Computed values

Q: What does r2SCAN give for Ta6GaSb (space group Pm-3)?
A: The real part ε_1 of the complex permittivity for 633 nm light is 3.6 and the ε″(633 nm) is 28.

Task: estimate the r2SCAN result for Y2TiIr4Ge3 (space group P-4m2).
Answer: modulus of rigidity 51.3 GPa, elastic modulus 140 GPa, ν 0.36, crystallographic density D_x 11.3 g cm⁻³, bulk modulus under hydrostatic loading 172 GPa and universal anisotropy index (5G_V/G_R + K_V/K_R − 6) 0.43

Task: estimate the HSE06 result for BaGa₂I₈ (space group #12).
Answer: calculated minimum direct band gap 2.97 eV, calculated band gap in the presence of spin-orbit coupling 2.62 eV and calculated smallest direct gap including spin–orbit coupling (SOC) 2.68 eV

Q: What does r2SCAN give for ZnGaAl₃ (space group #11)?
A: The bare Drude plasma energy is 9.82 eV, the unscreened plasma energy (minimum over polarisation directions) is 8.65 eV, the energy of the lowest plasmon mode is 14.68 eV, the localized surface plasmon resonance quality factor −ε_1/ε_2 at 633 nm is 3.1, the opaque-surface solar absorptance α_sol is 8 % and the VLT (10 nm film) is 10 %.